FeBa3N3 [P63/m, No. 176], -3% biaxial strain in the (0001) plane / MACE-MPA-0 (machine-learned potential) / strain energy Es 11.39 meV atom⁻¹ / mean in-plane stress σ∥ (positive = tensile) -2.822 GPa
SnHfZn2O6 [R3, No. 146], -1.2% biaxial strain in the (11-20) plane / GGA-PBEsol / strain energy Es 3.154 meV atom⁻¹ / mean in-plane stress σ∥ (positive = tensile) -3.572 GPa
RuO4 [C2/c, No. 15], +1.5% biaxial strain in the (100) plane, other dimensions held / r2SCAN+D3(BJ) / strain energy Es 0.073 meV atom⁻¹ / mean in-plane stress σ∥ (positive = tensile) 0.495 GPa
Ti2SrBaO6 [P4/mmm, No. 123], +1% uniaxial strain along [001] / r2SCAN+D3(BJ) / strain energy Es 1.059 meV atom⁻¹ / σ_uniaxial (tensile > 0) 2.729 GPa
V2W3C2N3 [Pm], -1.5% biaxial strain in the (001) plane / LDA (remark: doubtful) / strain energy Es 12.91 meV atom⁻¹
Fe2Co7Ni [P3m1], +1.5% biaxial strain in the (0001) plane / SevenNet-l3i5 (machine-learned potential) / strain energy Es 7.355 meV atom⁻¹ / mean in-plane stress σ∥ (positive = tensile) 7.064 GPa
In7Cu2Ag2Au [P2, No. 3], -1% biaxial strain in the (001) plane / r²SCAN (remark: doubtful) / strain energy Es 1.453 meV atom⁻¹
Sn2Cu12SiGe [Fmm2, No. 42], -1% biaxial strain in the (010) plane / MACE-MPA-0 (machine-learned potential) / strain energy Es 1.037 meV atom⁻¹ / mean in-plane stress σ∥ (positive = tensile) -1.202 GPa
BaAg2TiSe4 [I222], -3% biaxial strain in the (010) plane, other dimensions held / GGA-PBEsol / strain energy Es 14.53 meV atom⁻¹ / mean in-plane stress σ∥ (positive = tensile) -3.101 GPa
SiGe [I-4m2], -1.6% biaxial strain in the (001) plane / GGA-PBEsol / strain energy Es 5.447 meV atom⁻¹ / mean in-plane stress σ∥ (positive = tensile) -2.542 GPa
Mo3WTe8 [Imm2, No. 44], -0.5% biaxial strain in the (010) plane / rev-vdW-DF2 / strain energy Es 0.647 meV atom⁻¹ / mean in-plane stress σ∥ (positive = tensile) -0.761 GPa
TiSiC2 [P63mc, No. 186], +1.6% biaxial strain in the (11-20) plane / PET-MAD-S 1.6+D3(BJ) (machine-learned potential) / strain energy Es 7.242 meV atom⁻¹ / mean in-plane stress σ∥ (positive = tensile) 6.203 GPa